Within r2SCAN+D4, BaAu3Si (space group Pm-3m) (remark: doubtful: it includes the strain energy of another functional's geometry) is found to have a ΔE (vs. I4mm phase) of 64.58 meV per atom.